HISS predicts that Ag1 Cu5 (110) (space group P4/mmm, no. 123) (3.7 Å film) has a WF of 4.61 eV.
SCAN+rVV10 predicts that Bi substituting for Pt (site 3 of 3) in a sheet of Pt2S3Se (1 in 12) has a WF of 5.32 eV.